DFT results

Within r2SCAN, MoPd<sub>4</sub>Pt<sub>5</sub> [P4/mmm] is found to have a Mo 4d electron count per atom (filled states) of 5.1, an occupied Mo 4d band centre relative to E<sub>F</sub> of -3.24 eV, a Pd 4d electron count per atom (filled states) of 9.2, an occupied Pd 4d band centre relative to E<sub>F</sub> of -2.73 eV, a Pt 5d electron count per atom (filled states) of 8.9 and an occupied Pt 5d band centre relative to E<sub>F</sub> of -3.45 eV.

Within r2SCAN+rVV10, Fr<sub>2</sub>RbYbCl<sub>6</sub> [Fm-3m] is found to have a Rb 4p electron count per atom (filled states) of 6.0, a DOS-weighted average of E − E<sub>VBM</sub> over occupied Rb 4p states of -8.15 eV, an Yb 5d electron count per atom (filled states) of 1.9, an Yb 4f electron count per atom (filled states) of 13.1, a DOS-weighted average of E − E<sub>VBM</sub> over occupied Yb 4f states of -1.34 eV and a Cl 3p electron count per atom (filled states) of 5.6.

Tl(NO3)2 [P1] was studied in r2SCAN, where its Tl 6s electron count per atom (filled states) equals 1.4, its DOS-weighted average of E − E<sub>VBM</sub> over occupied Tl 6s states equals -3.00 eV, its Tl 6p electron count per atom (filled states) equals 0.6, its DOS-weighted average of E − E<sub>VBM</sub> over occupied Tl 6p states equals -5.32 eV, its N 2p electron count per atom (filled states) equals 1.8 and its DOS-weighted average of E − E<sub>VBM</sub> over occupied N 2p states equals -7.62 eV.

orthorhombic CsPbCl<sub>3</sub> [Pnma] was studied in r2SCAN+rVV10, where its Cs 5p electron count per atom (filled states) equals 6.0, its DOS-weighted average of E − E<sub>VBM</sub> over occupied Cs 5p states equals -7.53 eV, its Pb 6s electron count per atom (filled states) equals 1.9, its DOS-weighted average of E − E<sub>VBM</sub> over occupied Pb 6s states equals -6.68 eV, its Pb 6p electron count per atom (filled states) equals 1.3 and its Cl 3p electron count per atom (filled states) equals 5.6.

GdPS<sub>4</sub> [I4<sub>1</sub>/acd] was studied in r2SCAN, where its Gd 5d electron count per atom (filled states) equals 1.7, its Gd 4f electron count per atom (filled states) equals 7.1, its DOS-weighted average of E − E<sub>VBM</sub> over occupied Gd 4f states equals -4.56 eV, its P 3p electron count per atom (filled states) equals 2.8, its S 3p electron count per atom (filled states) equals 4.6 and its DOS-weighted average of E − E<sub>VBM</sub> over occupied S 3p states equals -2.22 eV.

CsTl<sub>4</sub>Cl<sub>5</sub> [Immm] was studied in r2SCAN+rVV10, where its Cs 5p electron count per atom (filled states) equals 6.0, its DOS-weighted average of E − E<sub>VBM</sub> over occupied Cs 5p states equals -7.12 eV, its Tl 6s electron count per atom (filled states) equals 1.9, its DOS-weighted average of E − E<sub>VBM</sub> over occupied Tl 6s states equals -3.50 eV, its Tl 6p electron count per atom (filled states) equals 0.7 and its Cl 3p electron count per atom (filled states) equals 5.5.

ordered K<sub>1.5</sub>Li<sub>1.5</sub>As [R-3m] was studied in r2SCAN+rVV10, where its K 3p electron count per atom (filled states) equals 6.0, its DOS-weighted average of E − E<sub>VBM</sub> over occupied K 3p states equals -14.14 eV, its As 4s electron count per atom (filled states) equals 1.7, its DOS-weighted average of E − E<sub>VBM</sub> over occupied As 4s states equals -8.62 eV, its As 4p electron count per atom (filled states) equals 4.8 and its DOS-weighted average of E − E<sub>VBM</sub> over occupied As 4p states equals -0.44 eV.

Within r2SCAN, HfTi<sub>2</sub>Rh<sub>3</sub> [P4/mmm] is found to have a Hf 5d electron count per atom (filled states) of 2.9, an occupied Hf 5d band centre relative to E<sub>F</sub> of -2.61 eV, a Ti 3d electron count per atom (filled states) of 2.7, an occupied Ti 3d band centre relative to E<sub>F</sub> of -2.98 eV, a Rh 4d electron count per atom (filled states) of 8.3 and an occupied Rh 4d band centre relative to E<sub>F</sub> of -3.52 eV.

Ca4Cu3Ge [Pmm2] was studied in r2SCAN, where its Cu 3d electron count per atom (filled states) equals 9.8, its occupied Cu 3d band centre relative to E<sub>F</sub> equals -3.05 eV, its Ge 4s electron count per atom (filled states) equals 1.7, its occupied Ge 4s band centre relative to E<sub>F</sub> equals -8.29 eV, its Ge 4p electron count per atom (filled states) equals 4.2 and its occupied Ge 4p band centre relative to E<sub>F</sub> equals -2.00 eV.

C<sub>10</sub>H<sub>16</sub>CuIN<sub>4</sub>Se<sub>2</sub> [C2/c] was studied in r2SCAN+rVV10, where its C 2p electron count per atom (filled states) equals 2.7, its DOS-weighted average of E − E<sub>VBM</sub> over occupied C 2p states equals -6.44 eV, its Se 4p electron count per atom (filled states) equals 4.4, its DOS-weighted average of E − E<sub>VBM</sub> over occupied Se 4p states equals -2.53 eV, its I 5p electron count per atom (filled states) equals 5.6 and its DOS-weighted average of E − E<sub>VBM</sub> over occupied I 5p states equals -1.80 eV.

ScCo<sub>2</sub>Sn [P6<sub>3</sub>/mmc] was studied in r2SCAN, where its Sc 3d electron count per atom (filled states) equals 2.0, its occupied Sc 3d band centre relative to E<sub>F</sub> equals -2.07 eV, its Co 3d electron count per atom (filled states) equals 7.9, its occupied Co 3d band centre relative to E<sub>F</sub> equals -2.02 eV, its Sn 5s electron count per atom (filled states) equals 1.4 and its occupied Sn 5s band centre relative to E<sub>F</sub> equals -8.39 eV.

Within r2SCAN, Y<sub>6</sub>O<sub>5</sub>F<sub>8</sub> [C222] is found to have an Y 4d electron count per atom (filled states) of 1.1, a DOS-weighted average of E − E<sub>VBM</sub> over occupied Y 4d states of -2.94 eV, an O 2p electron count per atom (filled states) of 4.9, a DOS-weighted average of E − E<sub>VBM</sub> over occupied O 2p states of -1.49 eV, a F 2p electron count per atom (filled states) of 5.6 and a DOS-weighted average of E − E<sub>VBM</sub> over occupied F 2p states of -3.81 eV.

Tl2CeBr6 [R-3] was studied in r2SCAN+rVV10, where its Tl 6s electron count per atom (filled states) equals 2.0, its DOS-weighted average of E − E<sub>VBM</sub> over occupied Tl 6s states equals -3.13 eV, its Tl 6p electron count per atom (filled states) equals 0.7, its Ce 5d electron count per atom (filled states) equals 2.1, its Ce 4f electron count per atom (filled states) equals 1.0 and its DOS-weighted average of E − E<sub>VBM</sub> over occupied Ce 4f states equals -0.69 eV.

C<sub>5</sub>H<sub>12</sub>F<sub>5</sub>N<sub>2</sub>P [Cc] was studied in r2SCAN+rVV10, where its C 2p electron count per atom (filled states) equals 3.0, its DOS-weighted average of E − E<sub>VBM</sub> over occupied C 2p states equals -5.04 eV, its H 1s electron count per atom (filled states) equals 0.7, its DOS-weighted average of E − E<sub>VBM</sub> over occupied H 1s states equals -5.11 eV, its P 3p electron count per atom (filled states) equals 1.0 and its DOS-weighted average of E − E<sub>VBM</sub> over occupied P 3p states equals -7.88 eV.

Within r2SCAN, Ca4Au3Bi [I4/mmm] is found to have an Au 5d electron count per atom (filled states) of 9.9, an occupied Au 5d band centre relative to E<sub>F</sub> of -4.54 eV, a Bi 6s electron count per atom (filled states) of 1.8, an occupied Bi 6s band centre relative to E<sub>F</sub> of -11.09 eV, a Bi 6p electron count per atom (filled states) of 4.7 and an occupied Bi 6p band centre relative to E<sub>F</sub> of -2.33 eV.

Within r2SCAN, Zr<sub>3</sub>Pd<sub>2</sub>PtAl<sub>3</sub> [P-62m] is found to have a Zr 4d electron count per atom (filled states) of 2.9, an occupied Zr 4d band centre relative to E<sub>F</sub> of -2.42 eV, a Pd 4d electron count per atom (filled states) of 9.1, an occupied Pd 4d band centre relative to E<sub>F</sub> of -4.13 eV, a Pt 5d electron count per atom (filled states) of 8.9 and an occupied Pt 5d band centre relative to E<sub>F</sub> of -4.49 eV.

langasite-type Sr<sub>3</sub>Ga<sub>3</sub>TaSi<sub>2</sub>O<sub>14</sub> was studied in r2SCAN, where its Ga 4s electron count per atom (filled states) equals 0.5, its DOS-weighted average of E − E<sub>VBM</sub> over occupied Ga 4s states equals -5.59 eV, its Ga 4p electron count per atom (filled states) equals 0.8, its DOS-weighted average of E − E<sub>VBM</sub> over occupied Ga 4p states equals -3.33 eV, its Ta 5d electron count per atom (filled states) equals 2.3 and its DOS-weighted average of E − E<sub>VBM</sub> over occupied Ta 5d states equals -3.18 eV.

Within r2SCAN, BaPd<sub>6</sub>In<sub>4</sub> [P-6m2] is found to have an In 5p electron count per atom (filled states) of 2.0 and an occupied In 5p band centre relative to E<sub>F</sub> of -3.05 eV.

dyscrasite (Ag<sub>3</sub>Sb) [Pmm2] was studied in r2SCAN, where its Ag 4d electron count per atom (filled states) equals 9.9, its occupied Ag 4d band centre relative to E<sub>F</sub> equals -4.90 eV, its Sb 5s electron count per atom (filled states) equals 1.8, its occupied Sb 5s band centre relative to E<sub>F</sub> equals -9.42 eV, its Sb 5p electron count per atom (filled states) equals 3.7 and its occupied Sb 5p band centre relative to E<sub>F</sub> equals -3.69 eV.

Within r2SCAN, KGa(CO<sub>3</sub>)<sub>2</sub> [R-3] is found to have a C 2p electron count per atom (filled states) of 1.4, a DOS-weighted average of E − E<sub>VBM</sub> over occupied C 2p states of -5.90 eV, an O 2p electron count per atom (filled states) of 4.8 and a DOS-weighted average of E − E<sub>VBM</sub> over occupied O 2p states of -3.04 eV.

Ca<sub>3</sub>Pd<sub>2</sub>Au<sub>4</sub> [C2/m] was studied in r2SCAN, where its Pd 4d electron count per atom (filled states) equals 9.6, its occupied Pd 4d band centre relative to E<sub>F</sub> equals -2.38 eV, its Au 5d electron count per atom (filled states) equals 9.8 and its occupied Au 5d band centre relative to E<sub>F</sub> equals -4.64 eV.

Y<sub>3</sub>RuSi<sub>3</sub> [Pnma] was studied in r2SCAN, where its Y 4d electron count per atom (filled states) equals 2.1, its occupied Y 4d band centre relative to E<sub>F</sub> equals -2.18 eV, its Ru 4d electron count per atom (filled states) equals 7.5, its occupied Ru 4d band centre relative to E<sub>F</sub> equals -2.07 eV, its Si 3p electron count per atom (filled states) equals 2.9 and its occupied Si 3p band centre relative to E<sub>F</sub> equals -2.74 eV.

Within r2SCAN, Ba<sub>3</sub>GaO<sub>4</sub>F [I4/mcm] is found to have an O 2p electron count per atom (filled states) of 5.3, a DOS-weighted average of E − E<sub>VBM</sub> over occupied O 2p states of -1.15 eV, a F 2p electron count per atom (filled states) of 5.8 and a DOS-weighted average of E − E<sub>VBM</sub> over occupied F 2p states of -4.27 eV.

B<sub>18</sub>H<sub>16</sub>S<sub>2</sub> [P2<sub>1</sub>/c] was studied in r2SCAN+rVV10, where its B 2p electron count per atom (filled states) equals 2.4, its DOS-weighted average of E − E<sub>VBM</sub> over occupied B 2p states equals -2.88 eV, its H 1s electron count per atom (filled states) equals 0.9, its DOS-weighted average of E − E<sub>VBM</sub> over occupied H 1s states equals -2.62 eV, its S 3p electron count per atom (filled states) equals 3.8 and its DOS-weighted average of E − E<sub>VBM</sub> over occupied S 3p states equals -3.86 eV.